Simulation summary

Pt2RhAl (Cmmm) by DFT-r2SCAN -> reflectance (450 nm) 58 %, reflectance (550 nm) 62 %, reflectance (633 nm) 62 %, reflectance (650 nm) 62 %
NdNiGa (Pnma, no. 62) by DFT-r2SCAN -> colour CIELAB (L*) 78, colour CIELAB (a*) -2, colour CIELAB (b*) 3, colour CIELAB (C*) 4
Y$_{4}$IrTe$_{3}$ (Cmmm, no. 65) by r²SCAN+rVV10 -> energy of formation -1.40 eV per atom
BaGa$_{2}$Sn$_{2}$ (I4/mmm, no. 139) by DFT-r2SCAN -> mean Bader charge (Ba) 1.30 e, mean Bader charge (Ga) -0.27 e, mean Bader charge (Sn) -0.38 e
LaAgAl$_{3}$ (I-4m2, no. 119) by DFT-r2SCAN -> mean Bader charge (La) 1.40 e, mean Bader charge (Ag) -1.38 e, mean Bader charge (Al) 0.00 e
Cs$_{3}$Ag$_{3}$As$_{2}$ (R-3m, no. 166) by r²SCAN+rVV10 -> electron mass (in the ab plane) 0.36 m_e, electron mass (along c) 0.70 m_e
LaIrAuSn2 (P4/nmm) by DFT-r2SCAN -> nearest neighbours (Ir–Sn) 2.56 Å, nearest neighbours (Au–Sn) 2.77 Å, nearest neighbours (La–Sn) 3.50 Å
YNi$_{6}$Ga$_{4}$ (P-6m2, no. 187) by DFT-r2SCAN (remark: metallic, and in good metals electrons carry most of the heat) -> bulk over shear modulus 3.29, longitudinal sound speed 5.15 km/s, transverse sound speed 2.40 km/s, mean sound speed 2.70 km/s, Debye temperature 337 K, minimum lattice thermal conductivity 0.98 W/(m K)
CsCdPuTe$_{3}$ (Cmcm, no. 63) by r²SCAN+rVV10 -> hole mass (along c) 0.33 m_e, hole mass (along a) 0.97 m_e, hole mass (along b) 1.9 m_e
RbNaCoBr$_{4}$ (P2$_{1}$/m, no. 11) by r²SCAN+U+rVV10 -> calculated band gap 3.27 eV
MgMoF$_{6}$ (C2/m, no. 12) by DFT-HSE06 -> calculated band gap 2.31 eV
HfTa6Mo2 (C2/m) by DFT-r2SCAN -> states at Fermi level with spin-orbit coupling 0.95 per eV per atom
Rb5AgAs2 (P63/mmc) by r²SCAN+rVV10 -> electrons per atom (filled shells, As 4p) 4.6, band centre from the valence band top (filled shells, As 4p) -0.81 eV
Hf2Co2Cu (Immm) by DFT-r2SCAN -> states at the Fermi level 0.67 per eV per atom
Ba$_{2}$AuSe (Cmcm, no. 63) by r²SCAN+rVV10 (remark: metallic, and in good metals electrons carry most of the heat) -> bulk over shear modulus 2.23, longitudinal sound speed 2.91 km/s, transverse sound speed 1.54 km/s, mean sound speed 1.72 km/s, Debye temperature 157 K, minimum lattice thermal conductivity 0.31 W/(m K)
Cs2TlLaO4 (I-4) by r²SCAN+rVV10 -> distance to the next valence band 0.17 eV
Y$_{2}$Te (Pnma, no. 62) by r²SCAN+rVV10 -> net spin moment (with spin-orbit coupling) 0.20 μB per formula unit
HgCdPo$_{2}$ (R3m, no. 160) by r²SCAN+rVV10 -> mean Bader charge (Hg) 0.05 e, mean Bader charge (Cd) 0.47 e, mean Bader charge (Po) -0.26 e
RbBa2Cl5 (Immm) by r²SCAN+rVV10 -> electron density of states mass 0.94 m_e, effective density of conduction states at 300 K 2.3e+19 per cm³, distance to the next conduction band 0.08 eV, hole mass 20 m_e, hole density of states mass 13 m_e, effective density of valence states at 300 K 1.2e+21 per cm³
C$_{26}$H$_{40}$FeN$_{2}$O$_{2}$ (P-1, no. 2) by r²SCAN+rVV10 shifted to the HSE06 gap -> refractive index at 589 nm (at 21° from b) 1.63, refractive index at 589 nm (nearly perpendicular to the bc plane) 1.69, refractive index at 589 nm (at 9° from c) 1.74
K$_{7}$SrBi$_{2}$B$_{15}$O$_{30}$ (R32, no. 155) by r²SCAN shifted to the HSE06 gap + SOC -> onset of direct absorption at 1 per μm 4.57 eV, calculated onset above band gap 0.03 eV, onset of direct absorption at 10 per μm 4.75 eV, direct absorption at 589 nm 0.00 per μm, efficiency of an ideal solar cell 0.5 μm thick by direct absorption 0.0 %
Ca$_{2}$In$_{3}$Sn (Pmm2, no. 25) by DFT-r2SCAN -> states at Fermi level with spin-orbit coupling 0.47 per eV per atom
K$_{3}$FeIn$_{2}$O$_{6}$ (C2/m, no. 12) by r²SCAN+U -> hole mass (along a) 3.2 m_e, hole mass (along b) 5.7 m_e, hole mass (normal to the ab plane) 31 m_e
Ba$_{2}$Pd$_{4}$AgGe$_{3}$ (P-4m2, no. 115) by DFT-r2SCAN -> wavelength (dip in reflectance) 430 nm, reflectance (dip in reflectance) 35 %